Computed values

Crystal; Symmetry; Case; Method; Density of states within about 0.2 eV of the Fermi level [states/eV per atom]
(001)-oriented Pd5Ag2 surface; C2/c; 7.1 Å slab; DFT (r2SCAN); 1.500